## CrRu8 (I4/mmm)
DFT (r2SCAN) results
cell volume per atom: 13.4 Å³ per atom

## monoclinic Y₄SnPTe₂ (No. 10)
DFT (PBEsol) results
heat of formation: -1.36 eV atom⁻¹

## tetragonal silver(II) sulphate (AgSO₄) (No. 82)
MACE-MPA-0 (machine-learned potential) results
remark: doubtful: it relaxed to a cell whose proportions differ from the given one's by over 8%
Hill-averaged shear modulus G_H: 11.59 GPa
Hill Young's modulus E_H: 28.02 GPa
elastic stiffness coefficient c11: 51.61 GPa
elastic stiffness coefficient c12: -4.40 GPa
elastic stiffness coefficient c13: 12.43 GPa
elastic stiffness coefficient c33: 14.94 GPa

## Sc2O3 (Pbcn)
rigid-ion Morse (force field) results
relative total energy (Pbca phase taken as zero): 22.71 meV per atom

## SrMgS2 (Pmmn)
HSEsol results
theoretical direct gap E_g,dir: 3.232 eV

## tetragonal UNi₂Ge₂ (No. 139)
hybrid DFT (HSE06) results
remark: not the ground state
total magnetic moment per atom: 0.41 μB/atom

## rhombohedral Hf₃ZrCN₂ (No. 160), +4.5% strain applied along the [112̄0] axis
DFT (r2SCAN) results
average DOS within approximately ±0.2 eV of the Fermi level: 0.353 states/eV per atom

## rhombohedral Sc₂Rh₄ZnSn (No. 166)
MS-B86bl results
remark: doubtful: it includes the strain energy of another functional's geometry
heat of formation: -0.88 eV atom⁻¹

## tetragonal NdNb₂Al₄ (No. 139)
PET-OMat-S (machine-learned potential) results
elastic stiffness coefficient c44: 60.27 GPa
Poisson's ratio from the Hill-averaged bulk and shear moduli: 0.222
longitudinal acoustic velocity (polycrystalline average): 5.959 km/s
polycrystalline transverse sound velocity: 3.560 km/s
θ_D from the mean sound velocity: 438.4 K

## CuAu-type NbIr
DFT-LDA results
R(589 nm): 59.70 %
589 nm refractive index: 4.752
imaginary part of the refractive index at 589 nm: 3.752
193 nm refractive index: 1.176
imaginary part of the refractive index at 193 nm: 2.684

## Y2Ag2MgGa2 (P1), Cm order
hybrid DFT (HSE06) results
average DOS within approximately ±0.4 eV of the Fermi level: 0.470 states/eV per atom

## hexagonal Sc₃Pd₂GaSn₃ (No. 174)
vdW-DF-C09 results
cell volume per atom: 19.8 Å³ per atom

## tetragonal PbGe₃ (No. 115), +1% biaxial strain parallel to (110)
BLYP results
average DOS within approximately ±0.2 eV of the Fermi level: 0.207 states/eV per atom
average v_F: 5.738 10⁵ m/s
E_strain: 1.130 meV per atom
average in-plane stress (tensile positive): 0.571 GPa

## tetragonal Rb₂GeBr₂I₂ (No. 139)
DFT (PBEsol) results
bulk modulus B_0: 16 GPa

## Nb5Mo4 (P-3m1)
DFT (r2SCAN) results
θ_D from the mean sound velocity: 364.3 K

## trigonal ScAl₂B₅N₈ (No. 156)
HSE06+D3(BJ) results
cell volume per atom: 10.3 Å³ per atom